Calculated properties

soda niter (sodium nitrate), Zn substitutional on Na (ZnNa), substituted fraction x = 1/8 | r²SCAN | M_tot per cell 0.999 μ_B | maximum site-projected spin moment 0.084 μ_B
hcp Ni (P63/mmc), (0001) surface, 14.1 Å film | PET-OMat-S (machine-learned potential) | surface energy γ 1.95 J m-2; vs experiment: Ni (Fm-3m): mean surface energy = 1.73 J/m²
TiBr3Cl (P2) | PBE+D3(BJ) | formation energy per atom -1.46 eV atom⁻¹
cubic PTO (Pm-3m) | GGA-PBE | relative permittivity εr (electronic contribution, averaged over directions) 8.537 | direction-averaged n(0) 2.922 | birefringence (ne − no) 0.000; vs experiment: PbTiO3 (P4mm): electronic permittivity = 7 (300 K); PbTiO3 (tetragonal, P4mm): refractive index = 2.75 (at 589 nm)
MgAu2TiGe2 (R3m) | LDA | calculated E_gap (HOMO-LUMO) 0.189 eV
GeSi5C5Sn (P3m1), In substituting for Si (site 1 of 5), 1 in 15 | GGA-PBEsol | N(E) within ~0.4 eV of EF 0.097 states/eV per atom
ordered Si0.625Ge0.375 (Cm) | MACE-MPA-0 (machine-learned potential) | V/N 22.3 Å3/atom
NiTeSe (P3m1) | GGA-PBEsol | N(E) within ~0.2 eV of EF 0.487 states/eV per atom | mean Fermi velocity ⟨vF⟩ 5.563 10⁵ m/s
MgSn3O4 (Cm), sheet, layer count 1 | HSE06@PBE (remark: doubtful) | electron affinity (EA) 2.88 eV
HfTi2N3 (P-3m1), O substitutional on N (ON) (site 1 of 4), 4.17% O doping | GGA-PBE | unit cell dimension a 3.084 Å | length of lattice vector c 15.05 Å | average nearest-neighbor distance at the 6-coordinate dopant site 2.271 Å | change in cell volume per atom 0.138 %
PdNi3Si4 (Pm) | r²SCAN | N(E) within ~0.4 eV of EF 0.275 states/eV per atom
TlIn (R-3m), (11-20) slab, 8.7 Å thick | GGA-PBE | N(E) within ~0.2 eV of EF 0.569 states/eV per atom